formula	space group	case	theory	remark	result
Cd3SeTe5Zn3	P3m1, trigonal	neutral Cd on the Te site (site 5 of 5), 36-atom cell, from the pure elements	r2SCAN	-	defect formation energy 2.8 eV
Ba4TeI4	C2/m	(010) surface, 7.3 Å film	WC	-	calculated band gap 0.0 eV
PSe3Sr	P2_1/c, monoclinic	(100) facet, 11.5 Å film	r2SCAN	doubtful: it includes the strain energy of another functional's geometry	surface energy 0.3 J/m²
Pd2Si2Zr	Cmc2_1, orthorhombic	(010) facet, 5.6 Å film	r2SCAN+D3(BJ)-ATM+SOC	doubtful: it includes the strain energy of another functional's geometry	surface energy 2.1 J/m²
Al4Mo	I4/m, tetragonal	(101) facet, 12.4 Å film	r2SCAN	-	work function 4.3 eV
delafossite LaCuO2	R-3m	-	B3LYP	-	calculated widest gap near the Fermi level 4.471 eV; calculated gap between filled and empty levels 4.471 eV
HfZrSe4	P2/m	-	HSE06+D3(BJ)	-	calculated band gap 0.6 eV
Ca4GeSe5	I4, tetragonal	Li-for-Ge substitution, 1 in 4	HSE06	-	calculated widest gap near the Fermi level 2.489 eV; calculated gap between filled and empty levels 0.000 eV